DFT results

## Na2Sn2S3 in Cm
r2SCAN+rVV10 results
cell volume per atom: 25.3 Å3/atom

## As2S2.625O0.375 in P21/c, random alloy
HSE06 results
theoretical band-gap energy: 2.92 eV

## tetragonal Mg2Zn3SeS4 in I-4m2, tetragonal, point defect v_{S}, Wyckoff position 4f (0, 0.5, 0.05), growth conditions most favorable for the defect
r2SCAN with HSE06 band edges results
remark: further charges may be stable
formation energy (charge +2, Fermi level at VBM): -1.72 eV
formation energy (charge +1, Fermi level at VBM): 0.58 eV
formation energy (charge 0, Fermi level at VBM): 2.20 eV
formation energy (charge -1, Fermi level at VBM): 5.37 eV
formation energy (charge -2, Fermi level at VBM): 8.51 eV

## orthorhombic RbTiO(PO4) (RTP) in Pna2_1, orthorhombic, point defect v_{O}, lattice site 4a (0.22 0.55 0.68), growth environment most favourable for its incorporation
r2SCAN with HSE06 band edges results
remark: further charges may be stable
formation energy (charge +2, Fermi level at VBM): -6.06 eV
formation energy (charge +1, Fermi level at VBM): -2.45 eV

## hexagonal TiFe6Ge6(0001) in P6/mmm, hexagonal, outermost layer half a plane of Ge, subsurface Ge
r2SCAN results
outward displacement of the outermost Ge atoms relative to the slab centre: 0.10 Å

## cubic BaSr3F8 in Pm-3m, cubic, point defect v_{Ba}, in the growth regime where the defect forms most readily
r2SCAN with HSE06 band edges results
remark: further charges may be stable
formation energy (charge -1, Fermi level at VBM): 4.45 eV
formation energy (charge -2, Fermi level at VBM): 7.68 eV

## monoclinic PbTi2O6 in C2/m, monoclinic, point defect Ti_{i}
HSE06 results
remark: further charges may be stable
(4+/3+) CTL above the VBM: 2.07 eV
(4+/3+) CTL below the CBM: 0.15 eV
(3+/2+) CTL above the VBM: 2.14 eV
(3+/2+) CTL below the CBM: 0.09 eV
(2+/+) CTL above the VBM: 2.19 eV
(2+/+) CTL below the CBM: 0.04 eV

## monoclinic CsGaSe3 in P2_1/c, monoclinic, point defect Br_{Se}, at (0.5, 0.67, 0.69) on a 4e lattice site
DD-RSH-CAM results
(+/−) CTL above the VBM: 1.72 eV
(+/−) CTL below the CBM: 1.83 eV

## orthorhombic CdBeS2(010) in Pmc2_1, orthorhombic, outermost layer S, subsurface Be, from the bulk band edges
HSE06 results
CBM depth below vacuum: 3.68 eV

## Bi3ScO6 in R-3, (11-20) surface, ending in Bi over O, from the bulk band edges
r2SCAN results
IP: 4.85 eV

## cubic barium difluoride in Fm-3m, cubic, point defect v_{Ba}
r2SCAN with HSE06 band edges results
remark: further charges may be stable
emission FWHM at 300 K for electron capture in charge state -1: 1.05 eV

## TlPt2Se3 in P-3m1, Br on Se's site
r2SCAN with HSE06 band edges results
remark: further charges may be stable
FWHM at 300 K of the luminescence from hole capture by a centre of charge 0: 0.25 eV

## monoclinic Sr2P6O17 in P2_1, monoclinic, point defect H_{i}, in the growth regime where the defect forms most readily
r2SCAN with HSE06 band edges results
formation energy (charge +1, Fermi level at VBM): -2.41 eV
formation energy (charge -1, Fermi level at VBM): 5.51 eV

## rhombohedral CaYNi2 in R3m, rhombohedral
r2SCAN+rVV10 results
net magnetization: 0.14 μ_B/atom

## orthorhombic CuNbS3 in Pnma, orthorhombic, point defect v_{S}, 4c site (0.42, 0.25, 0.67)
HSE06 results
remark: further charges may be stable
(2+/+) CTL above the VBM: 0.75 eV
(2+/+) CTL below the CBM: 0.27 eV

## triclinic Bi25GaO39 in P1, triclinic, point defect Mg_{Ga}
HSE06 results
(2+/+) CTL above the VBM: 0.71 eV
(2+/+) CTL below the CBM: 2.72 eV
(+/−) CTL above the VBM: 0.74 eV
(+/−) CTL below the CBM: 2.68 eV

## cubic indium digermanate, point defect N_{O}, Wyckoff site 8a, x = 0.12, y = 0.12, z = 0.12
r2SCAN with HSE06 band edges results
remark: further charges may be stable
no-phonon line energy for electron trapping by the defect in charge state 0: 2.22 eV
Franck–Condon relaxation energy on electron trapping by the 0 charge state: 1.04 eV
avg. phonon energy (e⁻ capture at q = 0): 58 meV
S (Huang–Rhys, lower bound) for e⁻ capture at q = 0: 18.0
classical nonradiative multiphonon (NMP) barrier for electron capture in charge state 0: 0.34 eV
luminescence peak if a centre of charge 0 captures an electron radiatively: 1.18 eV

## ZnFeIrO6 in P-31c, (10-10) surface, ending in FeO2 (out of FeIrO4) over IrO2 (out of FeIrO4) and Zn2O4
r2SCAN results
outward displacement of the outermost O atoms relative to the slab centre: 0.00 Å
outward displacement of the outermost Fe atoms relative to the slab centre: -0.31 Å

## tetragonal Nb5GaSb2(110) in I4/mcm, tetragonal, outermost layer 2 Ga, subsurface 2 Nb
r2SCAN results
E_vac − EF: 4.65 eV

## HfMo2 in Fd-3m, (111) surface, ending in half a plane of Mo over Hf
r2SCAN results
E_vac − EF: 3.15 eV

## CuGe2As3 in Imm2, (010) surface, ending in GeAs over CuAs
r2SCAN results
outward displacement of the outermost As atoms relative to the slab centre: 0.40 Å
outward displacement of the outermost Ge atoms relative to the slab centre: -0.51 Å

## CdTe (cadmium(II) telluride), diffusion of interstitial bromine, charge state -1
RPA+ on r2SCAN's orbitals results
remark: this method missed its lab check
migration energy barrier for 3D percolation: 0.75 eV

## orthorhombic BaNb2O6 (barium metaniobate) in Pbam, orthorhombic, point defect Cl_{O}, Wyck. 4h, x/a = 0.2, y/b = 0.54, z/c = 0.5
DD-RSH-CAM results
remark: further charges may be stable
(+/0) CTL above the VBM: 4.25 eV
donor ionization energy (+/0): 0.88 eV

## MgZnSe2 in Pmc21, V on Mg's site, in the growth that favours it most
r2SCAN+rVV10 with HSE06 band edges results
formation energy (charge +3, Fermi level at VBM): -0.13 eV
formation energy (charge +2, Fermi level at VBM): -0.47 eV
formation energy (charge +1, Fermi level at VBM): -0.50 eV
formation energy (charge 0, Fermi level at VBM): 1.21 eV
formation energy (charge -1, Fermi level at VBM): 4.50 eV